formula; space group; functional; result; observed
MoO3; I23, cubic; r2SCAN+rVV10; "mean refractive index change per unit pressure 25.63 10⁻³ per GPa; maximum stress-optic constant C 189.86 per TPa; maximum acousto-optic figure of merit M_2 for longitudinal waves 360.01 10⁻¹⁵ s³/kg; largest Brillouin scattering figure of merit n⁷p²/ρv 2941 10⁻⁹ m² s/kg"; -
ordered Zr0.5Ti0.5N; R-3m, rhombohedral; DFT (r2SCAN); mean atomic volume 10.8 Å^3/atom; -
Hg3(BO3)2; R-3c; r2SCAN+rVV10; "mean effective mass m* of the heavier charge carrier 3.34 m_0; heavier-to-lighter carrier mean effective mass ratio 2.64"; -
Ag2BiSbS4; Imma, orthorhombic; r2SCAN+D4; mean atomic volume 21.5 Å^3/atom; -
Ba2NF; P-3m1, trigonal; r2SCAN+rVV10; mean atomic volume 21.8 Å^3/atom; -
CaPtBi; F-43m, cubic; r2SCAN+rVV10; E_form -0.81 eV/atom; -
CaSmAlO4; I4mm, tetragonal; DFT (r2SCAN); E_form -3.50 eV/atom; -
PdBr2; P21/c, monoclinic; rev-vdW-DF2; E_form -0.32 eV/atom; formation enthalpy = -103.4 kJ/mol (298 K)
Ba2SnPoO6; Fm-3m; hybrid DFT (HSE06); E_form -1.99 eV/atom; -
K3Cu3Sb2; R-3m; r2SCAN+rVV10 with independent particles and HSE06's gap; "independent-particle electronic dielectric constant 7.96; variation of the optical absorption onset with polarisation 0.74 eV; maximum theoretical power conversion efficiency (PCE) of a solar absorber layer 500 nm thick 25.9 %; optical absorption coefficient α at 589 nm 6.34 per μm"; -
ThCo2B2; I4/mmm, tetragonal; r2SCAN, harmonic; "lowest zone-center optical phonon frequency from r2SCAN (imaginary modes shown as negative) 130 cm^-1; highest Γ-point phonon frequency without LO-TO splitting (r2SCAN) 584 cm^-1; DFT (r2SCAN) frequency of the lowest-lying period-doubling lattice mode (imaginary taken as negative) 77 cm^-1; r2SCAN most negative phonon frequency (0 if no imaginary modes) 0 cm^-1; highest r2SCAN phonon frequency 615 cm^-1; mean phonon wavenumber at the r²SCAN level 328 cm^-1"; -
Ti3Tc3BP2; P-62m, hexagonal; DFT (r2SCAN); magnetic moment 0.00 μ_B/atom; -